Calculated properties

r²SCAN run on Yb4As2O (I4/mmm) finished: E_f = -1.89 eV per atom
HSE06 run on Na3ScO2(N3)2 (C2/m) finished: computed E_g = 4.76 eV